Computed values

Q: What does HSE06 on r²SCAN geometries give for an O atom (bonded to 1 In, 1 Ga and 1 Zn at 1.82 to 2.10 Å) in amorphous InGaZnO4 (cooled at 3 K/ps) (defect-free, quenched sample 5) (remark: such values missed their lab check; a learned potential made the glass)?
A: The ¹⁷O quadrupolar coupling constant C_Q is 3.71 MHz.